Calculations on a neutral Zr-on-Ti antisite (5-fold site) in Pb3ZrTi2O9 (#6) (30-atom cell) with PBE0 yield a calculated widest gap near the Fermi level of 4.168 eV and a calculated gap between filled and empty levels of 4.168 eV.
Calculations on In3AlSb2As2 (#25) with DFT (PBE) yield a mean distance from As to its 4 nearest neighbours of 2.671 Å.
Calculations on a neutral Si vacancy defect in TiTaSi2 (#166) (28-atom cell) with DFT (PBE) yield a density of states within about 0.4 eV of the Fermi level of 0.503 states/eV per atom.
Calculations on InAlAsBi (#8) with r²SCAN+rVV10 yield a bulk modulus of 52 GPa.
With DFT (PBEsol), we obtain for CdZnTe2 (#160) a calculated widest gap near the Fermi level of 0.533 eV and a calculated gap between filled and empty levels of 0.533 eV.
With HSE06@PBE, we obtain for the (010) surface of GaNbO4 (Cmmm) (10.0 Å film) a calculated smallest direct gap of 3.648 eV.
With DFT (PBE), we obtain for Cl substituting for O (site 2 of 2) in SbNiO3 (R3) (1 in 24) a net spin moment of the cell of 1 μB and a largest spin moment on one atom of 1.430 μB.
Calculations on N on the O site (next to 1 Ge and 2 Hf) in HfGeO4 (hafnium germanate) (#65) (12.5% N) with SCAN yield a net spin moment of the cell of 1 μB and a largest spin moment on one atom of 0.303 μB.
With DFT (PBE), we obtain for the (101) surface of tetragonal Fe2B (I4/mcm) (6.4 Å film) (remark: doubtful: it includes the strain energy of another functional's geometry) a surface energy of 2.62 J/m².
With DFT (PBE), we obtain for Te on the As site (next to 4 In) in In2GaAs2Sb (#156) (1 in 8) a density of states within about 0.4 eV of the Fermi level of 0.135 states/eV per atom.
Calculations on the (010) surface of La2YLuO6 (Cm) (5.7 Å film) with DFT (PBE) yield a mean distance to the nearest neighbour of 2.189 Å, a distance between the film's outermost nuclei of 4.557 Å and a shortest distance between two atoms of 2.001 Å.
Calculations on a (010)-oriented AlGaAs2 surface (#8) (17.9 Å film) with MACE-MPA-0+D3(BJ) (machine-learned potential) yield a surface energy of 0.80 J/m².